Simulation summary

According to r²SCAN + SOC + Boltzmann transport with a constant mean free path, PdPb2 (I4/mcm) (at the r2SCAN equilibrium geometry) (remark: not checked against measurements) has a transverse orbital magnetoresistance Δρ/ρ at Bλ = 100 T nm (averaged over three axes) of 2.4 %, a transverse orbital magnetoresistance Δρ/ρ at Bλ = 1000 T nm (averaged over three axes) of 66 %, a relative resistivity change from orbital motion in a longitudinal magnetic field, averaged over three axes at Bℓ = 100 T nm of 1.2 % and a relative resistivity change from orbital motion in a longitudinal magnetic field, averaged over three axes at Bℓ = 1000 T nm of 22 %.

According to LAK + Boltzmann transport with a constant mean free path, Ti2TlC MAX phase (at the r2SCAN equilibrium geometry) (remark: not checked against measurements) has a transverse orbital magnetoresistance Δρ/ρ at Bλ = 100 T nm (averaged over three axes) of 1.2 %, a transverse orbital magnetoresistance Δρ/ρ at Bλ = 1000 T nm (averaged over three axes) of 38 %, a relative resistivity change from orbital motion in a longitudinal magnetic field, averaged over three axes at Bℓ = 100 T nm of 0.18 % and a relative resistivity change from orbital motion in a longitudinal magnetic field, averaged over three axes at Bℓ = 1000 T nm of 3.9 %.

At the LAK + Boltzmann transport with a constant mean free path level, CaIn (Pm-3m) (at the r2SCAN equilibrium geometry) (remark: not checked against measurements; the lattice has imaginary phonons at 295 K in one or more functionals) shows a transverse orbital magnetoresistance Δρ/ρ at Bλ = 100 T nm (averaged over three axes) of 1.2 %, a transverse orbital magnetoresistance Δρ/ρ at Bλ = 1000 T nm (averaged over three axes) of 26 %, a relative resistivity change from orbital motion in a longitudinal magnetic field, averaged over three axes at Bℓ = 100 T nm of 0.096 % and a relative resistivity change from orbital motion in a longitudinal magnetic field, averaged over three axes at Bℓ = 1000 T nm of 1.5 %.

At the HSE06 + Boltzmann transport with a constant mean free path level, HfRhSi (Pnma) (r2SCAN-relaxed structure, b < a < c) (remark: not checked against measurements) shows a transverse orbital magnetoresistance Δρ/ρ at Bλ = 100 T nm (averaged over three axes) of 1.1 %, a transverse orbital magnetoresistance Δρ/ρ at Bλ = 1000 T nm (averaged over three axes) of 30 %, a relative resistivity change from orbital motion in a longitudinal magnetic field, averaged over three axes at Bℓ = 100 T nm of 0.46 % and a relative resistivity change from orbital motion in a longitudinal magnetic field, averaged over three axes at Bℓ = 1000 T nm of 13 %.

At the HSE06 + Boltzmann transport with a constant mean free path level, La3TiBi5 (P63/mcm) (at the r2SCAN equilibrium geometry) (remark: not checked against measurements; without dispersion, so weakly bound layers or chains may lie too far apart) shows a transverse orbital magnetoresistance Δρ/ρ at Bλ = 100 T nm (averaged over three axes) of 3.6 %, a transverse orbital magnetoresistance Δρ/ρ at Bλ = 1000 T nm (averaged over three axes) of 66 %, a relative resistivity change from orbital motion in a longitudinal magnetic field, averaged over three axes at Bℓ = 100 T nm of 2.4 % and a relative resistivity change from orbital motion in a longitudinal magnetic field, averaged over three axes at Bℓ = 1000 T nm of 36 %.

At the PBEsol + Boltzmann transport with a constant mean free path level, B11 TiAu (P4/nmm) (at the r2SCAN equilibrium geometry) (remark: not checked against measurements) shows a transverse orbital magnetoresistance Δρ/ρ at Bλ = 100 T nm (averaged over three axes) of 0.27 %, a transverse orbital magnetoresistance Δρ/ρ at Bλ = 1000 T nm (averaged over three axes) of 16 %, a relative resistivity change from orbital motion in a longitudinal magnetic field, averaged over three axes at Bℓ = 100 T nm of 0.12 % and a relative resistivity change from orbital motion in a longitudinal magnetic field, averaged over three axes at Bℓ = 1000 T nm of 5.4 %.

According to r²SCAN + Boltzmann transport with a constant mean free path, LuSi (Cmcm) (r2SCAN cell and atomic positions, with b > a > c) (remark: not checked against measurements) has a transverse orbital magnetoresistance Δρ/ρ at Bλ = 100 T nm (averaged over three axes) of 0.60 %, a transverse orbital magnetoresistance Δρ/ρ at Bλ = 1000 T nm (averaged over three axes) of 30 %, a relative resistivity change from orbital motion in a longitudinal magnetic field, averaged over three axes at Bℓ = 100 T nm of 0.31 % and a relative resistivity change from orbital motion in a longitudinal magnetic field, averaged over three axes at Bℓ = 1000 T nm of 15 %.

At the LAK + Boltzmann transport with a constant mean free path level, LuNiGa (Pnma) (r2SCAN-relaxed structure, b < a < c) (remark: not checked against measurements) shows a transverse orbital magnetoresistance Δρ/ρ at Bλ = 100 T nm (averaged over three axes) of 2.1 %, a transverse orbital magnetoresistance Δρ/ρ at Bλ = 1000 T nm (averaged over three axes) of 45 %, a relative resistivity change from orbital motion in a longitudinal magnetic field, averaged over three axes at Bℓ = 100 T nm of 1.2 % and a relative resistivity change from orbital motion in a longitudinal magnetic field, averaged over three axes at Bℓ = 1000 T nm of 22 %.